Within optB88-vdW on rev-vdW-DF2 geometries, an ordered monolayer of the thiol C11H24S (R-SH → RS* + ½ H2, R = undecyl) on bare Cu(111) (4.55 molecules per nm², 1 per cell) (remark: not checked against measurements; without the metal adatoms that real thiolates bind) is found to have an energy of reaction per attached molecule starting from the unfunctionalised substrate and the gas (negative if downhill) of -2.33 eV.
Within LAK on r²SCAN geometries, an O atom (bonded to 1 In, 1 Ga and 1 Zn; 2.82 Å from the defect) at an O vacancy holding one H (charge +1; as H on metal; the missing O was bonded to 3 In; nearest metals In at 2.1 Å, In at 2.1 Å, In at 2.2 Å, Zn at 2.9 Å and Ga at 3.4 Å) in a-InGaZnO4 obtained at a quenching rate of 3 K ps⁻¹ (remark: such values missed their lab check; a learned potential made the glass) is found to have a ¹⁷O NMR quadrupolar coupling parameter C_Q of 4.92 MHz.
The reaction OH* + CF3C2H4SH → C3H4F3S* + H2O on amorphous Al2O3 with 7.2×10¹⁴ OH/cm² (1.11 nm² surface unit cell) was studied in optB88-vdW//r²SCAN+rVV10 (remark: r2SCAN+rVV10 missed its lab check on barriers; a lower path may exist; one patch of a glass that a learned potential made; the slab has a lower form), where its transition-state energy relative to the adsorbed state equals 0.94 eV and its saddle-point energy relative to the isolated reactants equals -0.12 eV.
rutile-phase TiO2 ((100) film clamped to the lattice of RhO2, space group Pnn2, the ideal rutile cell's axes) was studied in DFT-PBEsol (remark: not checked against measurements; undoped rutile TiO2 comes out much too soft), where its average polar displacement of Ti along a equals 0.000 Å, its mean Ti polar displacement ⟨ub⟩ equals 0.000 Å and its mean Ti polar displacement along the c axis equals 0.170 Å.
the aqueous equilibrium [Ce(H2O)8]³⁺ + NH3 ⇌ [Ce(NH3)(H2O)8]³⁺ was studied in ωB97M-V/SMD//B3LYP-D4 with 12 explicit outer waters (remark: this method missed its lab check; the method's mean absolute error on like measurements is 1.8 log units), where its log10 of the complex formation constant at 25 °C equals 4.3 and its standard Gibbs free energy of reaction at 25 °C equals -24.6 kJ/mol.
Within rev-vdW-DF2, the Rh(acac)3 crystal (molecular crystal, SG P21/c, 4 f.u./primitive cell, hypothetical packing modeled on the Cr analog) is found to have a ⟨Rh–O⟩ of 2.007 Å, a shortest intermolecular O···H distance of 2.28 Å, a shortest intermolecular C···H distance of 2.74 Å, an intermolecular d_min(H···H) of 2.20 Å and a shortest intermolecular Rh···C distance of 4.33 Å.
Slip along [100] on the (001) plane of NiSi2 (nickel disilicide) in Fm-3m (cut at d = 1.31 Å, normal strain ε⊥ = −3% (tension positive), with the work term of the constant normal stress included) was studied in RPBE on r²SCAN geometries (remark: not checked against measurements), where its γ_usf with in-plane atomic positions held fixed and relaxation along the plane normal equals 1603 mJ/m².
subsurface interstitial F in stepped Mo(321) (least strongly bound atom of the F adlayer (5.4 nm⁻², 3 per cell), lowest-energy site at a depth of up to 2.15 Å, other adatoms remaining on the surface) was studied in rev-vdW-DF2, where its lowest of the three F normal-mode frequencies in a rigid host equals 251 cm⁻¹, its wavenumber ν̃ of the second highest of three localised fluorine vibrations in a static lattice equals 386 cm⁻¹ and its highest of three vibrational eigenfrequencies with only the F atom free to move equals 544 cm⁻¹.
A vacancy of Hf in HfSiO4 in I41/amd (net spin 0 μB at charge 0 and 1 μB at charge -1) was studied in HISS (remark: one charge is never the lowest (negative U); this method missed its lab check), where its acceptor level (1−/0) above Ev equals 2.50 eV and its acceptor level (1−/0) below Ec equals 5.71 eV.
Within PBE0-D3(BJ)//ωB97X-D3(BJ), the formation of neutral F and a weakly bound [SnF3(thf)]⁻ fragment cluster by DEA to SnF4(thf) in the gas phase (thf: tetrahydrofuran) (remark: not checked against measurements) is found to have a thermochemical threshold Eth(0 K) of 0.93 eV.
Pt on Mo's site in free-standing monolayer 2H-MoS2 was studied in rev-vdW-DF2 (remark: a lower bound, as the guest's own compounds aren't counted; not checked against measurements), where its E_f (q = 0, Mo-rich, μ_Pt = μ(fcc Pt)) equals 5.01 eV and its E_f (q = 0, S-rich, μ_Pt = μ(fcc Pt)) equals 2.34 eV.
Within DFT-r2SCAN, the (110) surface plane of LiF (lithium fluoride) in Fm-3m (15.5 Å slab model cleaved across an interlayer gap of 1.41 Å, relaxed with (1×1) periodicity, each face ending in Li and F, F atom nearest the vacuum) is found to have an out-of-plane displacement Δz from the bulk site (positive outward) of -0.04 Å, an in-plane displacement from the bulk position of 0.00 Å, a Bader effective charge Q of -0.91 e and a d_min(F-Li) of 1.916 Å.
Within r²SCAN+rVV10, the reaction [C7H5O]* + Ru(tmm)(CO)3 → [C7H5O]Ru(tmm)(CO)2* + CO (Ru(tmm)(CO)3 = tricarbonyl(trimethylenemethane)ruthenium) at a full inhibitor layer of benzaldehyde (bound by benzaldehyde → C7H5O* + ½ H2; 2.5 per nm²) on clean (0001) surface of ruthenium (1.57 nm² surface unit cell) (remark: an unconfirmed saddle) is found to have a Bader charge of the reacting O atom at the transition state of -1.17 e, a Bader charge of the reacting Ru atom at the transition state of 0.87 e and a Bader charge of the reacting C atom at the transition state of 1.14 e.
V_O in a-In2O3 was studied in HISS (remark: a learned potential made the glass; not checked against measurements; leaves out sites that trap nothing; some of its traps are shallow in r2SCAN, and may ionise in a larger cell), where its σ[ε(+2/0)], site-to-site equals 0.34 eV, its SD of the (+2/0) CTL over sites, with any downhill hop taken in both charge states equals 0.23 eV and its standard deviation over sites of the +2/0 transition level, both charges at one site equals 0.33 eV.
gaseous Nb(NEt2)3 (name: tris(diethylamido)niobium) was studied in ωB97M-V//ωB97X-D3(BJ) (remark: the singlet is spin-contaminated, so the true gap may differ much), where its singlet–triplet electronic energy gap (ES − ET) equals 0.22 eV.
Within r²SCAN+rVV10, CH3F(ads) on β-Si3N4(0001), surface termination 6.0 NH2/nm² + 6.0 NH/nm² (molecular adsorption, coverage 0.67 nm⁻²) is found to have a sum of the net atomic Bader charges over the adsorbate of -0.03 e and a ΔE_vac on adsorption of 0.06 eV.
Interstitial H in zinc-blende GaP in F-43m was studied in G0W0 from r²SCAN + r²SCAN relaxation energies (remark: not converged with the cell's size; not checked against measurements), where its transition level (1−/1+) above Ev equals 1.40 eV.
hydroxylated monoclinic ZrO2(-111) (4.5 bridging OH per nm²) with adsorbed RuO4 (molecular adsorption, coverage 0.75 nm⁻²) was studied in HSE06-D3//r²SCAN+rVV10 (remark: not checked against measurements; a bond of the surface opens), where its electronic adsorption energy ΔE_ads, exothermic negative equals -1.30 eV.
Within DFT-r2SCAN, 1/3[1-100](0001) slip in ZnO (zinc(II) oxide) in P63mc (glide-set plane, stretched 3% along the slip-plane normal, with the work term of that constant normal stress included in the energy) (remark: not checked against measurements) is found to have a γ_usf with in-plane atomic positions held fixed and relaxation along the plane normal of 862 mJ/m², a fraction of the full slip at which the generalized stacking fault energy peaks, relaxed only along the normal of 0.5, a theoretical shear strength from the maximum slope of the γ-surface slip path, with relaxation only perpendicular to the slip plane of 15.12 GPa and a GSFE at full slip (normal relaxation only) of 55.0 mJ/m².
An O atom (bonded to 3 Ga and 1 Zn; 2.78 Å from the defect) at an O vacancy (charge +2; the missing O was bonded to 3 Ga; nearest metals Ga at 2.0 Å, Ga at 2.1 Å, Ga at 2.2 Å, Zn at 2.7 Å and Zn at 3.1 Å) in amorphous indium gallium zinc oxide with an atomic ratio of In:Ga:Zn = 1:2:1 was studied in HSE06 on r²SCAN geometries (remark: such values missed their lab check; a learned potential made the glass), where its ¹⁷O NMR quadrupolar coupling parameter C_Q equals 2.24 MHz.
The reaction BH2* → BH* + H* (decomposition of an adsorbed fragment; the group's H moves to a surface Si atom that is three or more bonds from its site, and its B atom bonds to a surface Si atom that is two bonds from its site) at the two atoms of one dimer (Si-BH2 and Si-H) on otherwise clean Si(001)-2×1 with one Ge atom replacing the atom at the nearest equivalent top site not bonded to the site (surface cell area 2.36 nm²) was studied in transition-state theory on RPBE//r²SCAN+rVV10 (remark: r2SCAN+rVV10 missed its lab check on barriers; a bare dimer is flat rather than buckled in some state; a spin crossing wasn't calculated; a structure isn't fully relaxed; the surface rearranged as it relaxed), where its log10[k(400 °C)/s⁻¹] equals 0.1, its log10[k(600 °C)/s⁻¹] equals 3.2, its log10[k(800 °C)/s⁻¹] equals 5.1 and its log10[k(1000 °C)/s⁻¹] equals 6.5.
Within RPBE on rescaled rev-vdW-DF2 geometries, the Si-terminated (112) slab of tetragonal WSi2 with Ge substituted at one Si site 0.5 Å below the surface (remark: the same calculation in rev-vdW-DF2 missed its lab check on pure metals) is found to have a substitutional energy of Ge at the Si site (μ_Ge and μ_Si from the pure solids) of 0.10 eV and a segregation energy relative to the equivalent site 4.4 Å below the surface (negative if this site is favored) of -0.64 eV.
Within RPBE//rev-vdW-DF2, the dissociation of adsorbed SiO into adsorbed O and Si on Si-terminated tetragonal MoSi2(112) (remark: the surface itself rearranges) is found to have an Ea from the adsorbed reactant of 0.95 eV.
Within RPBE, Ta-terminated B1 TaN(111) in contact with fcc aluminum (111) (stacking from bottom to top, 13:16 coincidence cell, strain ≤ 0.4%, close-packed rows rotated by 14° from one crystal to the next) (remark: the same calculation in r2SCAN missed its lab check; an idealized interface) is found to have a Wad (Al on TaN) of 3.02 J m-2.
Within B2GP-PLYP-D3(BJ)//ωB97X-D3(BJ), the gas-phase dissociative ionization e⁻ + BMe2(OSiMe3) → BMe(OSiMe3)⁺ + CH3 + 2 e⁻ (remark: not checked against measurements) is found to have a thermochemical threshold Eth(0 K) of 9.23 eV.
Within r²SCAN + T-matrix and Boltzmann transport, H on As's site in zinc-blende GaAs in F-43m (neutral, H relaxed off the site, like an interstitial beside a vacancy, 1e20 defects/cm³) (remark: this method missed its lab check; rough, as an atom is too loosely held to be harmonic) is found to have a lattice thermal conductivity κL at room temperature in the mass-only approximation for defect scattering of 34.8 W/m·K and a κ_lat at room temperature with the defect modeled as a pure force-constant perturbation of 12.2 W/m·K.
Within r²SCAN+rVV10, C in an interstitial position (C_{i}) in gamma-indium monoselenide in R3m is found to have a minimum C–Se interatomic distance in charge state +1 of 1.75 Å and a minimum C–Se interatomic distance in charge state 0 of 1.98 Å.
Within scalar-relativistic r²SCAN, the Ne–K pair (neutral atoms, isolated) (lowest-energy electronic solution found) is found to have a HOMO energy at 0.9 Å of -2.60 eV, a HOMO energy at 1 Å of -2.57 eV, a HOMO energy at 1.1 Å of -2.55 eV, a HOMO energy at 1.2 Å of -2.50 eV, a HOMO energy at 1.3 Å of -2.46 eV and a HOMO energy at 1.4 Å of -2.43 eV.
TiO2:Al (rutile, 2 Al_Ti + 1 V_O in 8 f.u.) (most stable candidate in the search, +2% biaxially strained (100) layer with P1 symmetry, rutile prototype axes) was studied in DFT-PBEsol (remark: not checked against measurements), where its a equals 4.446 Å, its lattice constant b equals 4.640 Å, its c equals 3.007 Å, its V per formula unit equals 30.99 Å³ and its maximum deviation from 90° of the angles between lattice vectors equals 2.1 deg.
The reaction Ru(PhEt)(Et-chd) → Ru(PhEt)* + Et-chd (Ru(PhEt)(Et-chd) = (1-ethyl-1,4-cyclohexadiene)(ethylbenzene)ruthenium) at a full inhibitor layer of (dimethylamino)trimethylsilane (bound by SiMe3(NMe2) + H* → SiC3H9* + C2H7N; 2.8 per nm²) on amorphous SiO2 with 4.1×10¹⁴ OH/cm² (1.45 nm² supercell, gas pressure 10 Pa) was studied in transition-state theory on rev-vdW-DF2//r²SCAN+rVV10 (remark: not checked against measurements; a higher saddle may lie on the way; from a constrained structure, not a true saddle; one patch of a glass that a learned potential made; the constraint may raise the top; the slab has a lower form; the top is only rough; with estimated vibrations), where its log10 γ (γ = reaction probability per collision) at 250 °C equals -42.4.
Within harmonic transition-state theory on rev-vdW-DF2, CH3CHCH(ads) → CH3CCH(ads) + H(ads) on the Ir(111) surface (remark: this method missed its lab check on barriers) is found to have a log10 k_fwd (s⁻¹) at 200 °C of 10.8, a log10 k_fwd (s⁻¹) at 300 °C of 11.2, a log10 k_fwd (s⁻¹) at 400 °C of 11.5 and a common logarithm of the rate constant of the back reaction in s⁻¹ per site, at 300 °C and unit coverages of 5.9.
The reaction O-H* + SiMe3(NMe2) → O-SiMe3* + HNMe2 (SiMe3(NMe2) = (dimethylamino)trimethylsilane) on disordered RuO2 layer on Ru(0001), with 3.8 OH per nm² (a model of ruthenium's native oxide) (1.57 nm² cell) was studied in RPBE//r²SCAN+rVV10 (remark: r2SCAN+rVV10 missed its lab check on barriers; a structure isn't fully relaxed; includes a change of the surface's moments; includes a rearrangement of the surface; its electronic state is in doubt; one patch of a glass that a learned potential made; other bonds change too), where its transition-state energy relative to the adsorbed state equals 0.97 eV.